1. the gas-phase dissociative electron attachment e⁻ + CrF3 → CrF2⁻ + F: r2SCAN-D4//ωB97X-D3(BJ) (remark: not checked against measurements) thermochemical threshold E$_{th}$(0 K) 3.26 eV
2. the gas-phase dissociative ionization e⁻ + MoO2(NH2)2 → MoO(NH2)2 + O⁺ + 2 e⁻: CCSD(T)//ωB97X-D3(BJ) (remark: not checked against measurements; a large triples correction; a ground state's spin is unsure) thermochemical threshold E$_{th}$(0 K) 20.22 eV